The point defect In_Si in LaKSiSe4 (space group P21) (1 of 4 replaced) was studied in r2SCAN+rVV10 (remark: doubtful: it includes the strain energy of another functional's geometry), where its energy of substitution equals 1.4 eV.

Within BEEF-vdW, the point defect As_Te (site 3 of 4) in VMo3S4Te4 (space group Pm) (1 of 8 replaced) is found to have an average DOS within approximately ±0.4 eV of the Fermi level of 0.575 states/eV per atom.

Within LDA, the point defect Sn_Bi in Bi2ZnBa2 (space group C2/c) (1 of 12 replaced) (remark: doubtful: it includes the strain energy of another functional's geometry) is found to have an energy of substitution of 0.7 eV.

Ge5C (space group P-3m1) was studied in HSE, where its theoretical widest gap in the density of states around EF equals 0.232 eV and its theoretical HOMO-LUMO gap equals 0.232 eV.

Within LDA, NbZrCGe (space group P-3m1) is found to have an average DOS within approximately ±0.4 eV of the Fermi level of 0.399 states/eV per atom.

Within GGA-PBEsol, the point defect Te_Cl in strontium copper oxychloride (Sr2CuO2Cl2) (space group I4/mmm) (1 of 10 replaced) (remark: doubtful) is found to have an average DOS within approximately ±0.4 eV of the Fermi level of 0.204 states/eV per atom.

The point defect Ni_Co⁰ in NiCo8B2Si4 (space group I-42m) (relative to the pure elements, supercell of 30 atoms) was studied in SOGGA (remark: doubtful: it includes the strain energy of another functional's geometry), where its E_form equals 0.0 eV.

Within PET-OMAD-S (machine-learned potential), Al4GaIr (space group I41/amd) is found to have a bulk modulus of 92 GPa.

The point defect S_P in AlIn3P2Sb2 (space group Amm2) (x_S = 8.33%) was studied in WC, where its theoretical HOMO-LUMO gap equals 0.000 eV.

BaAg2Al2 (space group P4/nmm) was studied in SOGGA, where its average DOS within approximately ±0.2 eV of the Fermi level equals 0.675 states/eV per atom.

Within LDA, a 2D sheet of WTa2S5Se (space group Cm) (1 layer thick) (remark: doubtful) is found to have a work function φ of 6.1 eV.

Within GGA-PBEsol, BiCu2Ba2S5(010) (space group C2/m) (8.1 Å slab) is found to have a work function φ of 4.6 eV.

The point defect Li_Mg in Al7Mg2Ba3 (space group C2/m) (1 of 6 replaced) was studied in HSE, where its average DOS within approximately ±0.4 eV of the Fermi level equals 0.376 states/eV per atom.

Within MACE-MPA-0 (machine-learned potential), La2BaO2 (space group I4/mmm) is found to have a wavenumber of the lowest-lying optical phonon at the Brillouin zone centre (negative if imaginary) of 38.70 1/cm.

The point defect Cu_S⁰ in ZnCu2GeS2Se2 (space group Fmm2) (relative to the pure elements, supercell of 40 atoms) was studied in r2SCAN+D3(BJ)-ATM (remark: doubtful: it includes the strain energy of another functional's geometry), where its E_form equals 3.4 eV.

Within PET-OMat-S (machine-learned potential), the point defect V_Mg⁰ (12-fold site) in MgZn2-type Mg2Ba (36-atom supercell, Ba-rich conditions) is found to have an E_form of 0.5 eV.

A (110) film of W2IrRh (about 8 Å thick, with Cu for the outermost Rh) was studied in GGA-PBEsol, where its average DOS within approximately ±0.2 eV of the Fermi level equals 0.839 states/eV per atom.

Within GGA-PBEsol, Al4AuPtBa2(010) (space group Amm2) (10.7 Å slab) is found to have an average DOS within approximately ±0.2 eV of the Fermi level of 0.573 states/eV per atom.

Within r2SCAN-L, AlPd5Ag (space group P1) is found to have an average DOS within approximately ±0.4 eV of the Fermi level of 0.646 states/eV per atom.

Within AM05, the point defect H_i⁰ in PdCaSeO6 (space group P312) (calculated in a cell of 27 atoms) is found to have a net spin magnetization integrated over the cell of 1 μB and a maximum site-projected spin moment of 0.544 μB.

Within DD-r2SCANH, indium niobate (InNbO4) (space group P2/c) is found to have a theoretical widest gap in the density of states around EF of 5.550 eV and a theoretical HOMO-LUMO gap of 5.550 eV.

The point defect V_F⁰ in BiSF (space group Pnma) (relative to the pure elements, supercell of 24 atoms) was studied in HSE06+D3(BJ) (remark: doubtful: it includes the strain energy of another functional's geometry), where its E_form equals 4.5 eV.

Within GGA-PBEsol, TiZrAs(100) (space group I4/mmm) (7.5 Å slab) is found to have a work function φ of 3.8 eV.

Within GGA-PBEsol, W2TaHfSi2(110) (space group Fmm2) (8.7 Å slab) is found to have a work function φ of 4.2 eV.

The point defect Li_Co in AlCo2Si2 (space group P-3m1) (1 of 12 replaced) was studied in r²SCAN, where its a equals 3.918 Å, its c equals 4.582 Å, its mean distance between the dopant and its 11 nearest neighbours equals 2.508 Å and its change in average atomic volume equals 1.204 %.

Within r2SCAN+SOC, the point defect H_i⁰ in Sn2Ru3S2 (space group R-3m) (relative to the pure elements, supercell of 28 atoms) (remark: doubtful: it includes the strain energy of another functional's geometry) is found to have an E_form of 0.0 eV.

Within PET-OMat-S+D3(BJ) (machine-learned potential), a 2D sheet of Bi2MgTe4 (space group R-3m) (1 layer thick) is found to have an energy of cleavage of 0.4 J/m².

Within r²SCAN, the point defect V_Ca⁰ (next to 9 Ca and 3 La) in LaCa4 (space group R-3m) (calculated in a cell of 35 atoms) is found to have an average outward breathing displacement of the defect's nearest neighbours of -0.026 Å and a maximum host-atom displacement of 0.255 Å.

Within HSE, the point defect Hf_Y in NiIrY2 (space group Fm-3m) (1 of 16 replaced) is found to have an average DOS within approximately ±0.4 eV of the Fermi level of 0.437 states/eV per atom.

Within HSE06@PBE, the (010) surface of LaCO (space group C2/m) (5.9 Å film) is found to have a theoretical energy gap of 4.3 eV.

ordered In0.2Ga0.8As(100) (space group I-4m2) (8.1 Å slab) was studied in HSE, where its average nearest-neighbor distance equals 2.463 Å, its film thickness t from the outermost nuclear positions equals 6.756 Å and its separation of the closest pair of atoms equals 2.425 Å.

Si substituting for Sb in Na4Ag2PSb (space group Amm2) (1 in 4) was studied in HSE (remark: doubtful: it includes the strain energy of another functional's geometry), where its energy of substitution equals 2.3 eV.